DFT results

- 4H-SiC, N_C–N_i complex, 4H polytype, charge +1, spin 1/2, on the quasi-cubic site of C, about Cs symmetry, nucleus: Si with 1 N at 1.72 Å and 3 C at 1.84 to 1.90 Å, 2.51 Å from the atom with the most spin: HSE06 net spin on the atom (in its Voronoi cell) 0.022 electrons, net s spin on the atom (in its PAW sphere) 0.008 electrons, net p spin on the atom (in its PAW sphere) 0.009 electrons, net d spin on the atom (in its PAW sphere) 0.008 electrons
- an adlayer of Cp on Al/Sc-terminated Al3Sc(111), 2.03 nm² cell: r2SCAN+rVV10//rev-vdW-DF2 (remark: not checked against measurements; the surface itself rearranges; at best metastable in rev-vdW-DF2; a forced packing, past saturation) mean formation energy per adsorbate (3.9 per nm², against CH4(g) and H2(g)) 5.89 eV
- B1 TiC, B hopping between interstitial positions, path: the lowest for long-range travel: RPBE (remark: not checked against measurements) lowest principal value of the saddle's elastic dipole less the ground state's orientation average (positive if it expands the crystal) -1.0 eV, middle principal value of the saddle's elastic dipole less the ground state's orientation average (positive if it expands the crystal) 1.0 eV, highest principal value of the saddle's elastic dipole less the ground state's orientation average (positive if it expands the crystal) 16.6 eV
- gas-phase silylation Cu(acac)2 + SiH4 → Cu(SiH3)(acac) + Hacac, Hacac: acetylacetone (enol), acac: acetylacetonate: PBE0-D3(BJ)//ωB97X-D3(BJ) (remark: not checked against measurements) reaction enthalpy at 298 K 111.4 kJ/mol